Computed values

Task: estimate the r2SCAN result for orthorhombic BeSb2 (C2221, #20).
Answer: electronic contribution to the dielectric constant from r2SCAN 11.35

Q: What does r²SCAN+rVV10 give for hexagonal Al2SrAs2 (P63/mmc, #194)?
A: The formation energy is -0.82 eV/atom.

Q: What does r²SCAN+rVV10 give for hexagonal Ni2Lu2I (P63/mmc, #194)?
A: The net magnetization is 0.00 Bohr magnetons per atom.

Q: What does DD-RSH-CAM with spin-orbit coupling give for tetragonal Rb2N3Br (I4/mmm, #139)?
A: The calculated lowest direct band-to-band transition energy minus band gap in DD-RSH-CAM is 0.00 eV.

Task: estimate the r2SCAN result for orthorhombic PtNbGe (Pnma, #62).
Answer: spin polarization P of the electric current (P < 0 for minority spin) 0.0 %, min. plasma freq. over all directions 2.56 eV, ħω_p (largest principal component) 2.82 eV, ρλ product 20.8 10⁻¹⁶ Ω m², (ρλ)_min (best transport axis) 18.5 10⁻¹⁶ Ω m² and worst-axis ρλ product 23.6 10⁻¹⁶ Ω m²

Q: What does r2SCAN give for rhombohedral ordered Ba0.5Sr0.5O (R-3m, #166) (remark: without LO-TO splitting)?
A: The ω_max(Γ) is 411 1/cm.

Task: estimate the linear response in PBEsol result for tetragonal Co2KAs2 (I4/mmm, #139).
Answer: electron-phonon coupling constant λ 0.22

Task: estimate the r2SCAN result for LaSb2Te (Cmcm).
Answer: density 6.59 g/cm³, cohesive energy per atom 3.74 eV/atom and density of states at the Fermi level 0.395 per eV per atom

Q: What does the Bethe-Salpeter equation (on r²SCAN's bands) give for tetragonal BaNaKH4 (I4mm, #107)?
A: The lowest singlet exciton binding energy from the Bethe–Salpeter equation is 0.786 eV and the exciton singlet–triplet splitting is 393.9 meV.

Q: What does r2SCAN give for cubic lead fluoride?
A: The net magnetization is 0.00 Bohr magnetons per atom.

Q: What does r2SCAN give for orthorhombic CoWP (Pnma, #62)?
A: The solar absorptance of a flat surface is 46 %, the localized surface plasmon resonance quality factor −ε1/ε2 at 633 nm is 0.00 and the R at 633 nm is 54 %.

Task: estimate the r²SCAN+rVV10 result for trigonal GaCsI3 (P-3m1, #164).
Answer: mean atomic volume 43.5 Å³/atom

Q: What does HSE06 give for orthorhombic ZnScRbPo3 (Cmcm, #63)?
A: The calculated min. direct gap is 1.33 eV.

Q: What does HSE06 give for Th2N2ClF (P4/nmm)?
A: The calculated min. direct gap is 4.27 eV.

Task: estimate the r²SCAN+rVV10 result for tetragonal MgKP (P4/nmm, #129).
Answer: pressure dependence of the mean index of refraction d⟨n⟩/dP -3.37 10⁻³ per GPa, highest photoelastic stress coefficient 15.29 per TPa, maximum acousto-optical figure of merit n⁶p²/(ρv³) for longitudinal sound waves 6.05 10⁻¹⁵ s³/kg and largest Brillouin scattering figure of merit n⁷p²/ρv 44.0 10⁻⁹ m² s/kg

Task: estimate the r2SCAN result for Li2BeCl4 (I-4).
Answer: mean atomic volume 20.7 Å³/atom

Q: What does r2SCAN give for TaIr (P4/mmm)?
A: The r.m.s. velocity on the Fermi surface is 7.27 10⁵ m/s.

Q: What does r2SCAN give for rhombohedral PtLi2P (R-3m, #166)?
A: The density is 6.74 g/cm³, the energy relative to the most stable decomposition products is -25 meV per atom and the density of states at the Fermi level is 0.27 per eV per atom.

Q: What does r²SCAN+rVV10 give for tetragonal BiBaPoTe2 (P4/nmm, #129)?
A: The mean atomic volume is 36.8 Å³/atom.

Q: What does r2SCAN give for tetragonal tungsten trioxide (P4/nmm, #129)?
A: The electron effective mass m* is 0.29 mₑ.
Experimentally, WO3 (P21/c) has an electron mass of 0.9 m_e (298 K, approximate value).

Q: What does r²SCAN+rVV10 give for tetragonal GaInHgS4 (I-4, #82)?
A: The mean atomic volume is 23.6 Å³/atom.

Task: estimate the HSE06+D3 result for MoSe2 (P63/mmc).
Answer: electronic dielectric constant 13.32, frequency of the lowest Γ-point optical mode 36 1/cm and highest Γ-point phonon frequency including LO–TO splitting 378 1/cm
Experiment gives it an electronic permittivity of 17.1 (2H, in the basal plane, infrared reflectivity).

Task: estimate the r²SCAN+rVV10 result for NaIn2GaF6 (Fm-3m).
Answer: formation energy -2.53 eV/atom

Q: What does HSE06 with spin-orbit coupling where it matters give for hexagonal zirconium dichloride (ZrCl2) (P63/mmc, #194) (carriers: electrons)?
A: The electron effective mass m* is 0.67 mₑ.